* tetragonal Ga4PAsSb2 (space group I-4, no. 82): PBEsol shear sound speed (polycrystalline) 2.701 km/s, Debye temperature from elastic constants 306.5 K